compound	space group	case	method	remark	result
beta-silicon nitride	P6$_{3}$/m, #176	point defect C$_\text{N}$, charge -1, on the N site with 3 Si at 1.73 to 1.74 Å, atom: N with 3 Si at 1.71 to 1.75 Å, 2.8 Å from the defect	DFT (r2SCAN)	-	N Bader charge q (ground state) -2.32 e; Bader charge difference Δq of N (defective minus pristine crystal) -0.01 e
α-cristobalite SiO$_{2}$(101) surface with 4.9 single silanol groups per nm²	-	N atom (in C6H20Hf2N3O3; bonded to 2 C and Hf; one of 3 alike) of the adsorbed product of the step Hf-O-H* + Hf(NMe2)4 → Hf-O-Hf(NMe2)3* + HNMe2 (earlier: HfCl4 binds at O-H and loses Cl as HCl, then H2O replaces the grafted group's Cl with OH, releasing HCl (three times)), adsorbed at an areal density of 0.61/nm²	r2SCAN on r2SCAN+rVV10 geometries	the product may have lower forms	ground-state q$_{Bader}$(N) -1.30 e; QTAIM charge of N in the presence of the core hole, including the hole's charge -1.19 e; extra electrons in the adsorbate's Bader volumes with the core hole relative to the ground state (overestimate of charge transfer) 0.08; range (max − min) of N 1s shifts over like atoms in the initial-state approximation 0.13 eV